DFT results

r2SCAN+rVV10 gives polar orthorhombic (Pca21) Hf0.5Zr0.5O2 with Ga on 12.5% of the cation sites and Ta on 12.5% of the cation sites (at zero stress, single quasirandom Hf12Zr12Ga4Ta4O64 supercell without domain walls, tensor axes: 1 long axis, 3 along P (P = 0 in fluorite)) (remark: not checked against measurements) an e31 of -3.57 C m⁻², an e32 of -2.37 C m⁻², an e15 of -0.51 C m⁻² and an e24 of 0.83 C m⁻².
r2SCAN+rVV10 gives AlCl3 adsorbed on amorphous Al2O3 with 7.2 F per nm² (coverage 0.90 per nm², intact) (remark: one small patch, and a learned potential made the glass; the surface is metastable, as it has a lower form; a bond of the surface opens) a shortest adsorbate–surface Cl–Al distance of 2.36 Å, a shortest adsorbate–surface Al–F distance of 1.79 Å and a largest change in Al–Cl bond distance upon adsorption of 0.172 Å.
LAK on r2SCAN geometries predicts that a Zn atom (bonded to 4 O; to 5 O without the defect; 2.27 Å from the defect) at an O vacancy (charge 0; the missing O was bonded to 1 In and 2 Zn; nearest metals Zn at 1.9 Å, In at 1.9 Å, Zn at 2.3 Å, Ga at 2.8 Å and Ga at 3.0 Å) in a-InGaZnO4 (remark: such values missed their lab check; a learned potential made the glass) has a ⁶⁷Zn quadrupolar coupling constant C_Q of -15.3 MHz.
optB88-vdW//rev-vdW-DF2 gives the CoCl2* + H* -> CoCl* + HCl* step on the Si-terminated CoSi2(111) slab (remark: this method puts whole depositions too far uphill) an energy change of the surface reaction, each species adsorbed on its own of 0.97 eV.